First-principles data

Formula	Symmetry	Method	Energy relative to the composition-weighted average of HfSnSe₄ and ZrSnSe₄ in their P1̄ forms [meV per atom]
HfZrSn₂Se₈	P1̄, #2	HSE06+D3(BJ)	0.171